chalcopyrite BeSnP2, wavelength: 450, thickness: 1000, diameter: 30, bias: 2, gap: HSE06, bands: semilocal / a photodiode's simulation (drift-diffusion, with HSE06's gap and AMSET on r²SCAN's bands) / photodiode cut-off frequency 24.21 GHz / QE at 450 nm 99 % / bandwidth-efficiency product 24.03 GHz / photodiode saturation current density 2482.3 A/cm²